First-principles data

- heavily Sn-doped 4H-SiC (P6_3mc) with 6.25% substitution on the C sublattice (3.0×10²¹ cm⁻³), periodic supercell, dopant charge state q = 0, h site next to 4 Si, undoped r2SCAN cell parameters, site point group 3m, SOC not included: r²SCAN (remark: not checked against measurements; another form is close in energy, and other methods may prefer it; the doped cell is a semimetal) calculated mean energy of the lowest impurity band in the gap (above the valence band edge) 1.13 eV, calculated bottom of the lowest impurity band in the gap (above the valence band edge) 0.72 eV, calculated top of the lowest impurity band in the gap (above the valence band edge) 1.55 eV, filling of the lowest impurity band in the gap 100 %, share on Sn of the lowest impurity band in the gap 34 %, share on Sn's neighbors of the lowest impurity band in the gap 21 %
- Sn-doped 3C-SiC (F-43m, 7.6×10²⁰ cm⁻³, 1.56% of C sites substituted), neutral dopants in a periodic supercell, undoped r2SCAN lattice parameters, without SOC: r²SCAN (remark: not checked against measurements) calculated mean energy of the lowest impurity band in the gap (above the valence band edge) 0.67 eV, calculated bottom of the lowest impurity band in the gap (above the valence band edge) 0.48 eV, calculated top of the lowest impurity band in the gap (above the valence band edge) 1.16 eV, filling of the lowest impurity band in the gap 100 %, share on Sn of the lowest impurity band in the gap 34 %, share on Sn's neighbors of the lowest impurity band in the gap 21 %
- 4H-SiC (P63mc) with Te on 6.25% of the C sites (3.0×10²¹ cm⁻³), periodic array of neutral dopants, site beside 4 Si (hexagonal), at the undoped r2SCAN lattice, site symmetry 3m, no spin-orbit coupling: HSE06 on r2SCAN geometries (remark: not checked against measurements; another form is close in energy, and other methods may prefer it; the valence band edge is ill-defined) calculated mean energy of the lowest impurity band in the gap (above the valence band edge) 0.42 eV, calculated bottom of the lowest impurity band in the gap (above the valence band edge) -0.70 eV, calculated top of the lowest impurity band in the gap (above the valence band edge) 1.16 eV, filling of the lowest impurity band in the gap 100 %, share on Te of the lowest impurity band in the gap 41 %, share on Te's neighbors of the lowest impurity band in the gap 14 %
- 4H-SiC (P63mc) with Sb on 2.78% of the C sites (1.3×10²¹ cm⁻³), periodic array of neutral dopants, site beside 4 Si (hexagonal), at the undoped r2SCAN lattice, site symmetry 3m, no spin-orbit coupling: TASK on r2SCAN geometries (remark: not checked against measurements; another form is close in energy, and other methods may prefer it; the valence band edge is ill-defined) calculated mean energy of the lowest impurity band in the gap (above the valence band edge) 0.06 eV, calculated bottom of the lowest impurity band in the gap (above the valence band edge) -0.20 eV, calculated top of the lowest impurity band in the gap (above the valence band edge) 0.70 eV, filling of the lowest impurity band in the gap 100 %, share on Sb of the lowest impurity band in the gap 29 %, share on Sb's neighbors of the lowest impurity band in the gap 11 %